Simulation summary

Q: What does r2SCAN give for Rb3Cd2PdF9 (P-3m1)?
A: The VB1–VB2 splitting in the spin channel of the VBM is 0.18 eV.

Task: estimate the r2SCAN+rVV10 result for the 155Gd Mössbauer spectrum of KGdThTe6 (Amm2, #38).
Answer: Gd Mössbauer isomer shift with respect to a source in SmPd3 0.64 mm/s, e²qQ for Gd 0.72 mm/s, EFG V_zz (Gd) 1.63 ×10²¹ V/m² and η of the EFG at Gd 0.62